Calculated properties

We ran r²SCAN on one silicon and one vanadium atom with their lattice sites swapped in orthorhombic V6Si5 in Ibam (charge: 0) and found that its antisite pair formation energy (nearby sites) is 2.97 eV.
We ran r2SCAN+rVV10 with HSE06 band edges on Ag-site vanadium in orthorhombic CsAgCl2 (in the growth that favours it most) and found that its E_form (EF at midgap) is 2.24 eV.
We ran r²SCAN on the tetragonal Sr2Pb2EuCu3O8(100) surface in P4/mmm (top layer Sr2EuCuO4, then Pb2Cu2O4) and found that its work function φ is 3.43 eV.
We ran r2SCAN with HSE06 band edges on O-site F (FO) in monoclinic CaTa2O(P4O13)(P2O7) in C2/m (site 4i at 0.28 0 0.46) (remark: further charges may be stable; Its formation energy is below zero at every Fermi level, so either the crystal takes up this defect in bulk, or a competing phase that would limit it isn't listed) and found that its E(+/0) - E_VBM is 3.80 eV and its E_CBM - E(+/0) is 1.01 eV.
We ran r2SCAN with HSE06 band edges on a Tb vacancy (VTb) in orthorhombic TbErAg2Se4 in Cmm2 (remark: further charges may be stable; 4f levels left out) and found that its E(+/2-) - E_VBM is 0.11 eV, its E_CBM - E(+/2-) is 1.71 eV, its E(2-/3-) - E_VBM is 0.25 eV and its E_CBM - E(2-/3-) is 1.57 eV.
We ran r2SCAN+rVV10 with HSE06 band edges on a H interstitial defect (H_i) in orthorhombic Sr2MgSb2 in Cmc2_1 (in the growth that favours it most) and found that its E_form (EF at midgap) is 1.38 eV.
We ran r2SCAN with HSE06 band edges on a S vacancy (VS) in hexagonal Y3CuGeS7 in P6_3 (site 6c at 0.1 0.58 0.26, in the growth that favours it most) (remark: further charges may be stable) and found that its E_form (EF at midgap) is 1.08 eV.
When Sn-site Gd (GdSn) in monoclinic SrSn3S4 in Pm (site 1a at 0.21 0 0.51) is calculated with r2SCAN+rVV10 with HSE06 band edges (remark: further charges may be stable; 4f levels left out), the E_CBM - E(+/0) is 0.00 eV.
When a Ca vacancy (VCa) in monoclinic Ca3ZrSi2O9 in P2_1/c (site 4e at 0.36 0.08 0.39) is calculated with r2SCAN with HSE06 band edges, the spectral width of the emission at T = 300 K (e⁻ capture, initial q = -1) is 0.76 eV.
We ran r2SCAN+U on the orthorhombic BiMnGaO5(100) surface in Pbam (top layer BiO2, then GaO2, from the bulk band edges) and found that its ionization energy is 5.77 eV.
When the (011) surface of GaPO4 in C2221 (ending in 2 O over O, from the bulk band edges) is calculated with r²SCAN, the ionization energy is 9.45 eV.
We ran r2SCAN with HSE06 band edges on Cd vacancy in MgCdO2 in R-3m (in the growth that favours it most) and found that its defect formation energy of the +2 charge state for EF at the valence band edge is 2.55 eV, its defect formation energy of the +1 charge state for EF at the valence band edge is 3.73 eV, its defect formation energy of the 0 charge state for EF at the valence band edge is 3.96 eV, its defect formation energy of the -1 charge state for EF at the valence band edge is 4.12 eV and its defect formation energy of the -2 charge state for EF at the valence band edge is 5.08 eV.
We ran r²SCAN on the rhombohedral Ti3Ni4(10-11) surface in R-3 (top layer Ti, then Ni) and found that its work function φ is 3.93 eV.
We ran r2SCAN+rVV10 with HSE06 band edges on Mg-site Pm (PmMg) in monoclinic ordered MgTe0.5Se0.5 in Cm (site 2a at 0.75 0 0.21) (remark: further charges may be stable) and found that its number of unpaired electrons outside 4f shells in charge state +1 is 0.00 and its number of unpaired electrons outside 4f shells in charge state 0 is 1.
When vanadium-site Si (Si_V) in triclinic Mg2V2O7 (site 2i at 0.36 0.29 0.86) is calculated with HSE, the ZPL (e⁻ capture at q = 0) is 3.35 eV, the lattice relaxation energy for electron capture by the 0 charge state is 1.32 eV, the mean phonon energy of the q → q − 1 electron-capture transition with q = 0 is 70 meV, the lower bound on the electron–phonon coupling strength (Huang–Rhys S) for electron capture at defect charge 0 is 19.0, the classical nonradiative multiphonon (NMP) barrier for electron capture in charge state 0 is 0.78 eV and the luminescence peak if a centre of charge 0 captures an electron radiatively is 2.03 eV.
We ran r2SCAN+U on the monoclinic Fe4O(PO4)2(001) surface in P2_1/c (top layer O, then half a layer of Fe2O6 and FeP) and found that its local magnetic moment of the topmost Fe atoms is 3.43 μB.
We ran r²SCAN on the monoclinic Ca5Cu6O12(120) surface in P2/c (top layer 5 O, then 2 O) and found that its work function φ is 4.24 eV.
We ran r²SCAN on a neutral Zn vacancy (VZn) in orthorhombic BaZn2Si2O7 in Cmcm (Zn-rich) and found that its ΔEf is 7.25 eV.
We ran r²SCAN on the CaGeO3 wollastonite(01-1) surface (top layer O, then 2 O) and found that its ESS − EV (filled surface states) is 1.41 eV, its bulk CBM minus lowest unoccupied surface-state energy is 0.41 eV and its azimuthally averaged tensile surface stress is 0.8 N/m.
We ran r²SCAN on the monoclinic CaV2O6(20-1) surface in C2/m (top layer O, then V) and found that its ESS − EV (filled surface states) is 0.37 eV and its azimuthally averaged tensile surface stress is 0.1 N/m.
We ran r²SCAN on a neutral In vacancy in Zr6CoIn2 in P-62m (In-rich) and found that its formation energy before relaxation is 3.23 eV and its change in total magnetic moment is -2.5 μB.
We ran r2SCAN+rVV10 on orthorhombic Mg7Bi3N2 in Cmmm and found that its energy per unit area required to peel a layer from the bulk is 22.8 meV/Å², its exfoliation energy per atom is 35 meV atom⁻¹, its exfoliation energy E_exf referenced to a more stable stacking sequence is 51.4 meV/Å², its density of states D(EF) of the free-standing layer is 0.22 per eV per atom and its monolayer work function is 4.81 eV.
We ran r²SCAN on a neutral Ge vacancy (VGe) in chalcopyrite BeGeP2 (Ge-rich) (remark: ends as P on Ge's site beside a vacancy of P) and found that its change in total magnetic moment is 0.0 μB.
We ran r2SCAN+rVV10 on a neutral Cd vacancy (VCd) in orthorhombic MgCd2Se2S in Cmc2_1 (Cd-rich) and found that its ΔEf is 4.11 eV.
When Gd3RuO7 in Cmc21 is calculated with r²SCAN, the formation energy from the elements is -2.96 eV per atom.
When dilute-limit Si incorporation in orthorhombic WFe2P12 in Pbcn is calculated with r²SCAN (remark: it replaces Fe; with a chemical potential of -1.81 eV for the replaced atom), the solution enthalpy referenced to the pure solute element is -0.03 eV.
We ran r2SCAN+rVV10 on a neutral O vacancy (VO) in tellurite (TeO2) (site 8c at 0.02 0.21 0.33, O-rich) and found that its ΔEf is 3.03 eV.
When the orthorhombic ordered Hg0.5Cd0.5Se(010) surface in Pmn2_1 (top layer half a layer of HgSe, then HgSe, from the bulk band edges) is calculated with HSE, the ionization energy is 5.93 eV.
We ran r2SCAN+U on a neutral Ba vacancy (VBa) in tetragonal Ba2YFe3O8 in P4/mmm (Ba-rich) and found that its ΔEf is 6.67 eV.
When the orthorhombic HfZrAs2Te2(010) surface in Imm2 (top layer As, then HfZrTe2) is calculated with r²SCAN, the surface relaxation Δz of the outer As atoms (relative to the slab center, outward positive) is -0.11 Å.
When O-site N (NO) in monoclinic La2Ti2SiO9 in C2/m (site 4i at 0.47 0 0.81, in the growth that favours it most) is calculated with r2SCAN with HSE06 band edges, the E_form (EF at midgap) is 1.98 eV.
When the (001) surface of SrSiO3 in P212121 (ending in O over Sr, from the bulk band edges) is calculated with r²SCAN, the ionization energy is 6.05 eV.